Computed values

Compound, Space group, System, Functional, Remark, Result
ordered Cd0.25Zn0.75WO4, P2, +2% biaxial strain parallel to (100), r2SCAN+D3(BJ)-ATM, -, direction-averaged optical dielectric constant 4.719; mean long-wavelength refractive index 2.172
Ca2CdZn2Te5, I-4m2, -, r2SCAN+D4, -, direction-averaged optical dielectric constant 5.994; mean long-wavelength refractive index 2.448
CsRbCdSnCl6, R3, -, r²SCAN, -, direction-averaged optical dielectric constant 3.519; mean long-wavelength refractive index 1.876
ordered Hf0.5Ti1.5SiC3, P3m1, "(0001) in-plane biaxial strain of +1.5%, no out-of-plane cell relaxation", GGA-PBEsol, doubtful, direction-averaged optical dielectric constant 16.29; mean long-wavelength refractive index 4.037
NaIrSe2, P-3m1, -, GGA-PBEsol, doubtful, direction-averaged optical dielectric constant 12.56; isotropic average of the lattice thermal conductivity tensor at 300 K 9.126 W m⁻¹ K⁻¹; lattice thermal conductivity perpendicular to the c axis at 300 K 12.96 W m⁻¹ K⁻¹; lattice thermal conductivity in the c direction at 300 K 1.466 W m⁻¹ K⁻¹; direction-averaged lattice contribution to the thermal conductivity at 300 K with every element isotopically pure 9.264 W m⁻¹ K⁻¹; mean long-wavelength refractive index 3.544
ordered Cs1.5Rb0.5PdH4, P-4, -, GGA-PBEsol, -, direction-averaged optical dielectric constant 3.022; mean long-wavelength refractive index 1.738; birefringence Δn (ne − no) 0.022
GaAl5PAs5, P3m1, +2.4% biaxial strain parallel to (0001), GGA-PBEsol, doubtful, direction-averaged optical dielectric constant 10.13; mean long-wavelength refractive index 3.183
Rb2Na4Ag2S3O, Pm, -, r2SCAN+D3(BJ), -, direction-averaged optical dielectric constant 3.451; mean long-wavelength refractive index 1.858